Simulation summary

Compound & Case & Functional & Remark & Result \\
\hline
bare Ru(0001) & reaction Ru(tmm)(CO)3 → C7H5O3Ru* + H* (by C-H scission; Ru(tmm)(CO)3 = tricarbonyl(trimethylenemethane)ruthenium) at a full inhibitor layer of 3-hexyne (bound by hexyne → C6H9* + ½ H2; 3.2 per nm²), 1.57 nm² cell & r2SCAN+rVV10 & the inhibitors move aside, over an unknown barrier & length of the reacting C–H bond in the transition-state structure 1.68 Å; length of the reacting H–Ru bond in the transition-state structure 3.60 Å; length of the reacting C–Ru bond in the transition-state structure 3.41 Å \\
Cu(111) (clean surface) & reaction HfCp(NMe2)3 → C11H22HfN3* + H* (by C-H scission; HfCp(NMe2)3 = (cyclopentadienyl)tris(dimethylamido)hafnium) at a full inhibitor layer of iodoethane (bound by EtI → C2H5* + I*; 2.7 per nm²), 1.48 nm² periodic slab model & r2SCAN+rVV10 & an unconfirmed saddle; the inhibitors move aside, over an unknown barrier & length of the reacting C–H bond in the transition-state structure 1.83 Å; length of the reacting H–Cu bond in the transition-state structure 1.75 Å; length of the reacting C–Cu bond in the transition-state structure 2.91 Å \\